First-principles data

At the rev-vdW-DF2 level, SnAu₂H₈ in P-1 (-1.6% uniaxial strain along [100]) shows a ΔE vs. the undeformed cell of 0.423 meV atom⁻¹ and an axial stress under uniaxial loading (tensile positive) of -0.489 GPa. At the r2SCAN level, Rh₇Sn₃ in C2/m (-1.5% uniaxial strain along [010]) shows a mean atomic volume of 15.5 Å³/atom. According to r2SCAN, Li2AgSb in Amm2 has a formation energy from the elements of -0.24 eV/atom. At the HSE06 level, Ag₄B₄TeSSe₆ in P1 shows a lattice parameter along the a axis of 5.694 Å, a unit-cell parameter b of 6.009 Å, a unit cell dimension c of 10.49 Å, a D_calc of 5.999 g/cm3 and an average nearest-neighbor distance of 2.196 Å. According to PBEsol, In₃GaAs₂Sb₂ in Pmm2 (+1% uniaxial strain along [010]) has a mean atomic volume of 29.8 Å³/atom. According to AK13, In₂GaAlN₄ in Amm2 (-0.5% uniaxial strain along [100]) has a calculated direct gap E_g,dir of 1.446 eV. According to PBEsol, Ba2CN2Cl2 in C2/m (on the lattice of Eu2CN2Cl2) (remark: doubtful) has a m_e* of 1.72 m_0. According to MACE-MPA-0 (machine-learned potential), Co₆PtPd in P4/mmm (+1.2% uniaxial strain along [110]) has a mean atomic volume of 12.3 Å³/atom. At the LDA level, Na₂GeN₂ in C2/m (remark: doubtful) shows a hole effective mass (harmonic mean over directions) of 1.775 m_0. At the vdW-DF-cx level, Ir₇Ga in Fm-3m (remark: doubtful) shows a DOS within ~0.2 eV of E_F of 0.807 states/eV per atom. According to PET-MAD-S 1.6+D3(BJ) (machine-learned potential), AuInSe₂ in I-42d has a mean atomic volume of 27.0 Å³/atom. According to r2SCAN, FeMnPtAu₅ in Pmm2 has a formation energy from the elements of -0.08 eV/atom.